Calculated properties

transition-state theory on rev-vdW-DF2//r2SCAN+rVV10 gives the reaction Mo(CO)6 → Mo(CO)5* + CO* at a full inhibitor layer of acetylacetone (enol) (bound by Hacac → C5H7O2* + ½ H2; 2.7 per nm²) on bare W(110) (1.48 nm² cell, gas at 10 Pa) (remark: not checked against measurements; from a constrained structure, not a true saddle; other bonds change too; the inhibitors move aside, over an unknown barrier; the top may be a constrained point on the way into the layer; with estimated vibrations) a Arrhenius activation energy of the reaction from the adsorbed state (250 °C) of 2.18 eV, a log10 of the rate constant of the reaction from the adsorbed state in s⁻¹ (250 °C) of -10.6, a log10 of the reverse rate constant in s⁻¹ (250 °C) of -0.4 and a log10 of the forward rate per site in s⁻¹, ignoring the reverse reaction (250 °C) of -20.9.
transition-state theory on optB88-vdW//r2SCAN+rVV10 gives the reaction O-H* + HBpin → O-B(pin)* + H2 (HBpin = pinacolborane) on methylated amorphous SiO2 (a model of SiOCH), with 2.8 Si-CH3 and 1.4 OH per nm² (1.45 nm² cell, gas at 10 Pa) (remark: r2SCAN+rVV10 missed its lab check on sticking probabilities; one patch of a glass that a learned potential made; the slab may have a lower form) a Arrhenius activation energy of the reaction from the adsorbed state (250 °C) of 1.67 eV, a log10 of the rate constant of the reaction from the adsorbed state in s⁻¹ (250 °C) of -3.6, a log10 of the reverse rate constant in s⁻¹ (250 °C) of -12.5 and a log10 of the reaction probability per collision (250 °C) of -12.8.
transition-state theory on rev-vdW-DF2//r2SCAN+rVV10 gives the reaction O-H* + Mo(NtBu)2(NMe2)2 → O-Mo(NtBu)2(NMe2)* + HNMe2 (Mo(NtBu)2(NMe2)2 = bis(tert-butylimido)bis(dimethylamido)molybdenum) at a full inhibitor layer of acetylacetone (enol) (bound by Hacac + OH* → C5H7O2* + H2O; 3.6 per nm²), less one molecule per cell, on a-Al2O3 with an OH site density of 7.2 sites/nm² (1.11 nm² periodic slab, gas held at 10 Pa) (remark: not checked against measurements; a lower path may exist; crowded by its periodic images; one patch of a glass that a learned potential made; the slab has a lower form; with estimated vibrations) a Arrhenius activation energy of the reaction from the adsorbed state (250 °C) of 2.02 eV and a log10 of the rate constant of the reaction from the adsorbed state in s⁻¹ (250 °C) of -11.0.
transition-state theory on rev-vdW-DF2//r2SCAN+rVV10 predicts that the reaction HfCp(OMe)3 → C8H13HfO3* + H* (by C-H scission; HfCp(OMe)3 = (cyclopentadienyl)trimethoxohafnium) at a full inhibitor layer of bis(dimethylamino)dimethylsilane (bound by SiMe2(NMe2)2 → SiC6H17N2* + ½ H2; 1.9 per nm²), less one molecule per cell, on bare ruthenium(0001) (1.57 nm² periodic slab, gas held at 10 Pa) (remark: not checked against measurements; with estimated vibrations) has a Arrhenius activation energy of the reaction from the adsorbed state (250 °C) of 0.78 eV, a log10 of the rate constant of the reaction from the adsorbed state in s⁻¹ (250 °C) of 5.6, a log10 of the reverse rate constant in s⁻¹ (250 °C) of 7.4 and a log10 of the reaction probability per collision (250 °C) of -3.7.
transition-state theory on HSE06-D3(BJ)//r2SCAN+rVV10 gives the reaction N-H* + WF6 → N-WF5* + HF at a full inhibitor layer of acetic acid (bound by AcOH + NH2* → C2H3O2* + NH3; 4.3 per nm²), less one molecule per cell, on non-crystalline Si3N4 with 4.3 surface NH2 and 4.3 surface NH per square nanometer (1.16 nm² periodic slab, gas held at 10 Pa) (remark: not checked against measurements; its edge-sharing tetrahedra may be unusually reactive; one patch of a glass that a learned potential made; the slab has a lower form; with estimated vibrations) a Arrhenius activation energy of the reaction from the adsorbed state (400 °C) of 1.22 eV, a log10 of the rate constant of the reaction from the adsorbed state in s⁻¹ (400 °C) of 4.1, a log10 of the reverse rate constant in s⁻¹ (400 °C) of 1.0, a Arrhenius activation energy of desorption of the gaseous product (400 °C) of 0.48 eV, a log10 of the rate constant of desorption of the gaseous product in s⁻¹ (400 °C) of 11.7 and a log10 of the reaction probability per collision (400 °C) of -8.2.
transition-state theory on optB88-vdW//r2SCAN+rVV10 predicts that the reaction OH* + ethanedithiol → C2H5S2* + H2O (ethanedithiol = 1,2-ethanedithiol) on a-HfO2 with an OH site density of 6.7 sites/nm² (1.19 nm² periodic slab, gas held at 10 Pa) (remark: r2SCAN+rVV10 missed its lab check on sticking probabilities; a lower path may exist; one patch of a glass that a learned potential made) has a Arrhenius activation energy of the reaction from the adsorbed state (250 °C) of 0.54 eV, a log10 of the rate constant of the reaction from the adsorbed state in s⁻¹ (250 °C) of 7.3 and a log10 of the reaction probability per collision (250 °C) of -0.5.
transition-state theory on rev-vdW-DF2//r2SCAN+rVV10 predicts that the reaction Ru(EtCp)2 → C14H17Ru* + H* (by C-H scission; Ru(EtCp)2 = bis(ethylcyclopentadienyl)ruthenium) at a full inhibitor layer of trimethoxy(propyl)silane (bound by Si(nPr)(OMe)3 → SiC5H13O2* + CH2O* + ½ H2; 2.0 per nm²) on bare molybdenum(110) (1.54 nm² periodic slab, gas held at 10 Pa) (remark: not checked against measurements; an unconfirmed saddle; with estimated vibrations) has a Arrhenius activation energy of the reaction from the adsorbed state (250 °C) of 0.81 eV, a log10 of the rate constant of the reaction from the adsorbed state in s⁻¹ (250 °C) of 5.1, a log10 of the reverse rate constant in s⁻¹ (250 °C) of 5.5 and a log10 of the reaction probability per collision (250 °C) of -7.6.